DFT results

Crystal	Symmetry	Case	Method	Remark	Result
LuGaO	C2/c	-	DFT (r2SCAN)	-	E_f -2.3 eV/atom
Hf4CrNi3As4	Pm	-	DFT (r2SCAN)	the magnetic order is undecided	largest atomic magnetic moment 2.47 μ_B; magnetization 0.00 T; magnitude of the spin polarisation of the Fermi-level density of states 0.00 %; energy change from FM to the most stable non-FM ordering -3 meV per magnetic atom
CaZrSe3	P21/m	-	DFT (r2SCAN)	-	theoretical lowest direct bandgap 1.15 eV
ZrTi3Cr2Mn6	P3m1	-	DFT (r2SCAN)	-	elastic shear modulus 77 GPa; Young's modulus 161 GPa
CuFeSc2O5	Pna21	-	r2SCAN+U	-	stabilisation energy of the lowest-energy order found (collinear or non-collinear) with respect to the candidate's own magnetic order 0.0 meV per magnetic atom; stabilisation energy of non-collinear magnetic order at fixed crystal structure 0.0 meV per magnetic atom; noncollinear (NCL) energy gain ΔE vs. the lowest collinear (CL) state 0.0 meV per magnetic atom; noncoplanar energy gain ΔE vs. the lowest collinear or coplanar spin arrangement 0.0 meV per magnetic atom; energy gain of the most stable spin configuration, collinear or otherwise, over ferromagnetic alignment 3 meV per magnetic atom; net magnetization μ₀M with unconstrained spin directions 0.00 T
Cr2Ru2O11	P-1	-	r2SCAN+U+rVV10	-	largest atomic magnetic moment 1.08 μ_B; magnetization 0.00 T; energy change from FM to the most stable non-FM ordering -175 meV per magnetic atom
FePtInO5	P1	-	r2SCAN+U	-	net magnetic moment μ 0.0 Bohr magnetons per atom
Mg4V3O7	R-3	-	r2SCAN+U	-	energy gain ΔE of the spin-spiral (SS) state vs. the lowest collinear state 6.0 meV per magnetic atom; magnitude of the spin-spiral wave vector q 305 ° per nm; spin-spiral wavelength λ 12 Å; angular deviation δθ from collinearity for the nearest twisted spin pair in the magnetic spiral 81 degrees
(110)-oriented ordered Hg0.5Zn0.5S surface	Pna21	-	r2SCAN+rVV10	-	surface energy 0.5 J m-2
YScF6	P21/m	-	DFT (r2SCAN)	-	density ρ 4.48 g/cm3; decomposition energy (negative if stable) 35 meV/atom; cohesive energy Ec 6.01 eV/atom
Mg2TaO4	Cm	no spin	DFT (r2SCAN)	-	density ρ 6.18 g/cm3; cohesive energy Ec 6.15 eV/atom
Mn2Cr3O10	P42/mnm	-	r2SCAN+U	-	density ρ 5.03 g/cm3; DOS at the Fermi level 0.042 per eV per atom